Within r²SCAN+rVV10, AgMgF3 [R-3] is found to have a net magnetic moment μ of 0.00 Bohr magnetons per atom.
Within DFT (r2SCAN), MgZn3O4 [Pm-3m] is found to have a net magnetic moment μ of 0.00 Bohr magnetons per atom.